Computed values

CoFeHf$_2$ (#123) by r2SCAN => formation energy per atom -0.27 eV/atom
triiron silicide (#194) by r2SCAN => logarithmic volume derivative of the magnetic moment 1.10, bulk modulus (K) 162 GPa
Zr$_3$Si (#139) by r2SCAN => density of electronic states at ε$_F$ 0.83 per eV per atom
Zn$_2$Pd$_3$Mg$_2$ (#65) by r2SCAN => 4d orbital population per Pd atom (occupied states) 9.6, occupied Pd 4d band centre relative to E$_F$ -3.31 eV, 3d orbital population per Zn atom (occupied states) 10, occupied Zn 3d band centre relative to E$_F$ -7.44 eV
Pt$_2$Rh$_7$Y$_3$ (#166) by r2SCAN => Y 4d PDOS at E$_F$ (states/eV/Y atom) 0.27, Rh 4d PDOS at E$_F$ (states/eV/Rh atom) 0.79, Pt 5d PDOS at E$_F$ (states/eV/Pt atom) 0.44
Mo$_4$W$_3$V$_4$ (#139) by r2SCAN => formation energy per atom -0.10 eV/atom
DyFe2Si2 (I4/mmm) by r2SCAN => formation energy per atom -0.59 eV/atom
Pd4Cu3Si (I4/mmm) by r2SCAN => reflectivity at 450 nm 51 %, reflectivity at 550 nm 59 %, reflectivity at 633 nm 63 %, reflectivity at 650 nm 64 %